2H-S2Sn, nitrogen at the sulfur position, growth conditions giving the lowest defect formation energy; r2SCAN+rVV10 with HSE06 band edges (remark: further charges may be stable); E_form (E_F at midgap) 3.21 eV
GaInN2 [I-42d, no. 122], nitrogen-on-indium antisite defect, in equilibrium with the competing phases the host would decompose into; r2SCAN with HSE06 band edges; E_form (E_F at midgap) 6.20 eV